Computed values

Task: estimate the HSE06 result for GeSi9 (space group I-4).
Answer: calculated direct gap Eg^dir 1.81 eV, calculated energy gap including spin-orbit interaction 1.09 eV, crystallographic density Dx 2.65 g/cm³ and E_compound − E_competing phases 5 meV per atom

Task: estimate the HSE06 result for Nd2MgNiO6 (space group P21/c) (remark: 4f levels left out).
Answer: calculated direct gap Eg^dir 2.90 eV

Q: What does r²SCAN+U give for NiRh2O4 (nickel rhodite) (space group Imma)?
A: The calculated direct gap Eg^dir is 1.14 eV.

Q: What does HSE06 give for K6Cu3MnTa2Se4S8 (space group Fddd)?
A: The calculated direct gap Eg^dir is 0.75 eV and the calculated energy gap including spin-orbit interaction is 0.68 eV.